DFT results

orthorhombic PbCdI4 (lead cadmium iodide) in No. 62, (201) face | r²SCAN+rVV10 (remark: perhaps lowered by a distortion) | γ_surf: 0.2 J m-2
monoclinic Ti4Hf2LiC3S6(001) slab in No. 12 | r2SCAN | workfunction: 4.5 eV